Simulation summary

With LAK on r²SCAN geometries, we obtain for an In atom (bonded to 6 O; 3.77 Å from the defect) at an O vacancy (charge 0; the missing O was bonded to 1 In and 3 Zn; nearest metals In at 1.8 Å, Zn at 1.9 Å, Zn at 2.1 Å, Zn at 2.7 Å and Zn at 3.7 Å) in amorphous In-Ga-Zn oxide (In:Ga:Zn = 5:1:6) (remark: such values missed their lab check, which had only other elements; a learned potential made the glass) a C_Q(¹¹⁵In) of -201 MHz.